Ge3Sn (space group Cmmm) | DFT-PBEsol | lowest ω_opt(Γ) (< 0 if imaginary): 45.24 cm^-1
In3SbP2 (space group I-4m2), (110) biaxial strain, ε∥ = -1.5%, ε⊥ = 0 | DFT-r2SCAN | lowest ω_opt(Γ) (< 0 if imaginary): 42.33 cm^-1